Computed values

rutile HfO2 in P42/mnm, +1% biaxial strain in the (001) plane by HSEsol -> calculated smallest direct gap 5.404 eV; vs experimental value: unstrained HfO2 (phase not stated): smallest direct gap 5.9 eV
GaInRbCsO4 in I-4 by DD-r2SCANH+SOC -> calculated smallest direct gap 5.459 eV
HgAg2GeS4 in I-42m by PBEsol (remark: doubtful: the gap is so narrow that the bands may be crossed or inverted) -> calculated smallest direct gap 0.095 eV
Al2ZnTe4 in Fd-3m by DD-PBE0 -> calculated smallest direct gap 1.219 eV